{"compound": "wurtzite MgTe", "space_group": "P63mc", "method": "r2SCAN+D3(BJ)", "energy relative to the P-3m1 phase [meV atom⁻¹]": -67.41}
{"compound": "NiO2", "space_group": "I41/amd", "method": "PET-MAD-S 1.6 (machine-learned potential)", "remark": "doubtful: it includes the strain energy of another functional's geometry", "energy relative to the P-3m1 phase [meV atom⁻¹]": 245.2}